First-principles data

The band of the bend of OH bonded to Ru and Si (one mode per cell) at the reacting site after the step O-Ru(C5H5)* + HCOOH → O-Ru(O2CH)* + CpH (earlier: RuCp2 binds at O-H and loses Cp as CpH) on α-cristobalite SiO2(101) with 4.9 single silanols per nm² (1.6 nm² cell) was studied in r2SCAN+rVV10 (remark: not checked against measurements; the product may have lower forms), where its infrared intensity (per cell, field normal to the surface) equals 45 km/mol.